First-principles data

With r2SCAN, we obtain for Ba2YAu5S6 (C2/m) (with the lattice vectors of Ba2YAg5S6) (remark: without LO-TO splitting) a highest Γ-point phonon frequency of 323 cm^-1.

Calculations on zinc metaborate (Cccm) with B3LYP (remark: without LO-TO splitting) yield a highest Γ-point phonon frequency of 1245 cm^-1.

With PET-OMat-S (machine-learned potential), we obtain for β-zirconium monosilicide (uniaxially strained by +2.4% along [010]) (remark: without LO-TO splitting) a highest Γ-point phonon frequency of 381 cm^-1.

Calculations on InAl3N2As2 (P3m1) with PET-OMAD-S (machine-learned potential) (remark: without LO-TO splitting) yield a highest Γ-point phonon frequency of 671 cm^-1.

With PBEsol, we obtain for PbCdTe2 (Pmc21) (remark: without LO-TO splitting) a highest Γ-point phonon frequency of 152 cm^-1.

Calculations on GeSi7 (Cm) (under biaxial strain of -0.8% in the (001) plane) with GFN1-xTB (tight binding) (remark: without LO-TO splitting) yield a highest Γ-point phonon frequency of 452 cm^-1.

With PET-OMAD-S (machine-learned potential), we obtain for Ta9Sn2Pb (C2/m) (under biaxial strain of -1.2% in the (100) plane) (remark: without LO-TO splitting) a highest Γ-point phonon frequency of 210 cm^-1.

With PBEsol, we obtain for Ag2SiSe2Te (Cmc21) (remark: without LO-TO splitting) a highest Γ-point phonon frequency of 424 cm^-1.

With PET-OMat-S (machine-learned potential), we obtain for Mg2Pd3Sb (P-3m1) (remark: without LO-TO splitting) a highest Γ-point phonon frequency of 250 cm^-1.

With r2SCAN, we obtain for ZrSiGe2O8 (Immm) (at a pressure of 5 GPa) (remark: without LO-TO splitting) a highest Γ-point phonon frequency of 918 cm^-1.

Calculations on NaC2S2 (C2/m) with r2SCAN (remark: without LO-TO splitting) yield a highest Γ-point phonon frequency of 1478 cm^-1.

Calculations on SrNiAgZn (R3m) with MACE-MPA-0 (machine-learned potential) (remark: without LO-TO splitting) yield a highest Γ-point phonon frequency of 181 cm^-1.

Calculations on BaCu2InSn (I-4m2) with PBEsol (remark: without LO-TO splitting) yield a highest Γ-point phonon frequency of 152 cm^-1.

Calculations on SrSiAs2 (I-42d) with PBEsol (remark: without LO-TO splitting) yield a highest Γ-point phonon frequency of 402 cm^-1.

Calculations on ZnGa2SnN4 (I-4) with PBEsol (remark: without LO-TO splitting) yield a highest Γ-point phonon frequency of 651 cm^-1.

With r2SCAN, we obtain for HfZn5 (Cmmm) (remark: without LO-TO splitting) a highest Γ-point phonon frequency of 200 cm^-1.

Calculations on In6P2AsSb3 (P3m1) with r2SCAN (remark: without LO-TO splitting) yield a highest Γ-point phonon frequency of 309 cm^-1.

Calculations on Zr3Ti6CN2 (C2/m) (+2.4% (001) biaxial strain, out-of-plane dimension fixed) with r2SCAN (remark: without LO-TO splitting) yield a highest Γ-point phonon frequency of 622 cm^-1.

With r2SCAN, we obtain for Cu2As (Fm-3m) (remark: without LO-TO splitting) a highest Γ-point phonon frequency of 203 cm^-1.

Calculations on β-Ti3Au with PBEsol (remark: without LO-TO splitting) yield a highest Γ-point phonon frequency of 316 cm^-1.

With PBEsol, we obtain for Hg3ZnTe4 (Pm) (-3.6% [100] uniaxial strain, lateral dimensions fixed) (remark: without LO-TO splitting) a highest Γ-point phonon frequency of 186 cm^-1.

With r2SCAN, we obtain for Ga4AlSb5 (Imm2) (+2.25% shear strain between [001] and [010]) (remark: without LO-TO splitting) a highest Γ-point phonon frequency of 319 cm^-1.

Calculations on NbNiCuIn (F-43m) (with the lattice vectors of HfNiCuIn) with PBEsol (remark: without LO-TO splitting) yield a highest Γ-point phonon frequency of 172 cm^-1.

Calculations on InAl3Sb4 (P3m1) with PET-OMat-S (machine-learned potential) (remark: without LO-TO splitting) yield a highest Γ-point phonon frequency of 308 cm^-1.